Simulation summary

PBEsol gives orthorhombic MgVGaO4 (Imma, orthorhombic) a magnetic moment per atom of 0.3 μB per atom.
rVV10 predicts that orthorhombic CoTeMoO6 (P21212, orthorhombic) (remark: not the ground state) has a magnetic moment per atom of 0.3 μB per atom.